formula	space group	system	method	remark	result
(001) Fe2IrRh6 surface	No. 12	6.4 Å thick	r²SCAN+rVV10	doubtful: it includes the strain energy of another functional's geometry	surface formation energy 2.60 J/m²
MgPSe3	No. 148	two-dimensional crystal, number of layers: 1	r²SCAN+D3(BJ)	-	conduction band minimum below the vacuum level 3.76 eV
(110) Zr5MoRh4 surface	No. 123	9.3 Å thick	DFT (PBEsol)	-	computed band gap 0.00 eV
Pb3Sn2Se5	R-3m	(11-20) surface, 8.5 Å film	DFT (PBEsol)	-	computed direct gap Eg,dir 0.827 eV
TaNbMo2C2	P3m1	neutral B interstitial, 24-atom cell	r2SCAN meta-GGA	-	largest displacement of a host atom 0.106 angstrom
PdNiIn4	No. 69	Zn_In center, substituted fraction x = 1/16	r2SCAN meta-GGA	-	a-axis length 8.943 angstrom; lattice parameter b 9.053 angstrom; length of lattice vector c 11.55 angstrom; mean dopant-site bond length (CN = 4) 2.638 angstrom; relative change in volume per atom -0.885 %
K2NbCl6	No. 128	neutral V_Cl center (1-fold site), 36 atoms per supercell	DFT (PBEsol)	-	electronic density of states near the Fermi level (within about 0.4 eV) 0.790 states/eV per atom
CsTl2NbTe4	No. 121	-	r2SCAN meta-GGA	-	directionally averaged hole effective mass (harmonic mean) 0.538 m₀